* Al20V2Sc (Fd-3m), copper dissolved at low concentration: DFT-r2SCAN (remark: it replaces Al) solution energy referenced to the solute chemical potential at saturation 0.19 eV, volume change ΔV -5.1 Å³ per solute atom
* SrGeO3 (Pm-3m), (110) surface, ending in half a plane of O over SrGeO, from the bulk band edges: DFT-r2SCAN valence band maximum below the vacuum level 7.30 eV
* Mg3TeSe2 (Cc), selenium-site fluorine, site 4a at 0.39 0.25 0.63: r2SCAN+rVV10 with HSE06 band edges ZPL position for hole capture by a center of charge 0 2.43 eV, relaxation energy for hole capture in charge state 0 1.21 eV, mean phonon energy ħω for hole capture at q = 0 23 meV, lower bound on the electron–phonon coupling strength (Huang–Rhys S) for hole capture at defect charge 0 52.6, classical activation energy for non-radiative capture of a hole by the defect with charge 0 0.31 eV, emission maximum assuming radiative hole capture by a center of charge 0 1.23 eV
* InPd2Th2 (P4/mbm), (110) slab, terminated by half a plane of In over Th: DFT-r2SCAN workfunction 3.77 eV
* Al2GeO4F2 (Pnma), (010) slab, terminated by F over AlO: DFT-r2SCAN ESS − EV (filled surface states) 0.22 eV, half the trace of the surface stress tensor (tensile positive) 0.0 N/m
* zincblende Ge0.5Si0.5, phosphorus interstitial defect, in the growth that favours it most: r2SCAN with HSE06 band edges defect formation energy of the +1 charge state for EF at the valence band edge 3.38 eV, defect formation energy of the 0 charge state for EF at the valence band edge 3.91 eV, defect formation energy of the -1 charge state for EF at the valence band edge 4.47 eV
* Yb2Ru2O7 (Fd-3m), (110) surface, ending in YbRuO3 over 2 O: DFT-r2SCAN workfunction 4.34 eV
* ZnRhZr (Cmcm), (010) slab, terminated by half a plane of Zn over Rh: DFT-r2SCAN displacement of surface zinc atoms away from the middle of the slab -0.03 angstrom
* Ba2GeSb4S10 (P42/mbc), barium-site potassium, in the growth that favours it most: r2SCAN+rVV10 with HSE06 band edges E_form (EF at midgap) -0.01 eV
* Cu2HgSnTe0.4S3.6 (I-42m), random alloy: r2SCAN+rVV10 mixing energy 12.7 meV per atom, solid-solution interaction parameter W 0.281 eV per shared site, ρ 5.84 g/cm3, relative excess volume V^E/V_Vegard -0.1 %
* KRbS (Pnma), neutral missing sulfur atom, S-rich: r2SCAN+rVV10 unrelaxed E_form 4.77 eV, total moment difference (final − initial) 0.0 μB
* RhMg4La (Pmma), (100) slab, terminated by half a plane of Mg over Mg and Mg: DFT-r2SCAN workfunction 3.28 eV
* Mg0.367Zn0.633SiAs2 (I-42d), randomly substituted solid solution: DFT-r2SCAN mean atomic volume 22.2 Å3/atom
* Gd0.625Bi0.375VO4 (I41/amd), randomly substituted solid solution: DFT-r2SCAN site-averaged size of the atomic-sphere spin moment on gadolinium 6.88 μB
* Zn5Te4S (Imm2), self-trapped electron: r2SCAN+rVV10 (remark: no self-trapped carrier was found) polaron stabilization energy 0.00 eV
* HoLi3Sb2 (P-3m1), antimony-site carbon, in the growth that favours it most: r2SCAN with HSE06 band edges defect formation energy of the 0 charge state for EF at the valence band edge 1.77 eV, defect formation energy of the -1 charge state for EF at the valence band edge 1.77 eV